DFT results

a (112̄0)-oriented wurtzite zinc sulfide surface (P6₃mc, No. 186) (7.7 Å film) was studied in PBEsol, where its E_vac − E_VBM equals 6.26 eV. Experimentally, ZnS (phase not stated) has an ionisation energy of 7.5 eV.
Within PBEsol, the (001) surface of orthorhombic CaCl2 (Pnnm) (10.3 Å film) is found to have an E_vac − E_VBM of 6.77 eV.
A freestanding sheet of germanium phosphide (GeP) (C2/m, No. 12) (1 layer) was studied in HSE06 (remark: doubtful: the result may owe much to the strain of another method's geometry), where its E_vac − E_VBM equals 5.89 eV.
Within PBE+D3(BJ), a freestanding sheet of antimony telluride (Sb₂Te₃) (R3̄m, No. 166) (3 layers) is found to have an E_vac − E_VBM of 4.56 eV.
Within LDA, a (0 0 1)-oriented B1 magnesium selenide surface (8.2 Å film) is found to have an E_vac − E_VBM of 5.53 eV.
A freestanding sheet of ordered Sn₀.₇₅Ge₀.₂₅Se (Cm, No. 8) (1 layer) was studied in r²SCAN+rVV10 (remark: doubtful), where its E_vac − E_VBM equals 4.28 eV.
Within WC, a sheet of ZrPCl (P3m1) (3 layers) (remark: doubtful) is found to have an E_vac − E_VBM of 4.53 eV.
A freestanding sheet of Sn₂Pt₂Se₅S₃ was studied in PBE (remark: doubtful: the reference from which the result counts may be unsound), where its E_vac − E_VBM equals 5.33 eV.
The (10-10) surface of h-MgO (P63/mmc) (18.3 Å film) was studied in PBE, where its E_vac − E_VBM equals 5.23 eV. When MgO (Fm-3m) is measured, the ionisation energy is 6.7 eV (MIES).
A sheet of WSeTe (P-3m1) (2 layers) was studied in PBE+D3(BJ) (remark: doubtful), where its E_vac − E_VBM equals 5.27 eV.
A freestanding sheet of ordered Hf₀.₇₅Zr₀.₂₅S₂ (P2/m, No. 10) (1 layer) was studied in HSE06@PBE, where its E_vac − E_VBM equals 6.90 eV.
Within PBE, a (112̄0)-oriented 3R-LaCuO₂ surface (9.6 Å film) is found to have an E_vac − E_VBM of 3.45 eV.
a (112̄0)-oriented InAlPAs surface (P3m1, No. 156) (8.2 Å film) was studied in rev-vdW-DF2, where its E_vac − E_VBM equals 5.44 eV.
The (11-20) surface of CuPt-ordered InGaP2 (R3m) (8.0 Å film) was studied in PBEsol, where its E_vac − E_VBM equals 5.31 eV.
a (0 1 0)-oriented ordered Al₀.₅Ga₀.₅As surface (Cm, No. 8) (17.9 Å film) was studied in PW91, where its E_vac − E_VBM equals 5.12 eV.
Within PBEsol, a (1 0 0)-oriented Ba₂CdAs₂ surface (Cmc2₁, No. 36) (4.6 Å film) is found to have an E_vac − E_VBM of 2.60 eV.